Computed values

| Formula | Symmetry | Functional | Refractive-index anisotropy Δn at 589 nm (when below the direct energy gap) | sub-direct-gap refractive index n(589 nm) |
|---|---|---|---|---|
| ScGaN2 | Pna21 | r2SCAN with independent particles and HSE06's gap, at 589 nm | 0.017 | 2.41 |
| GePN3 | P2_1, monoclinic | r2SCAN with independent particles and HSE06's gap, at 589 nm | 0.109 | 2.05 |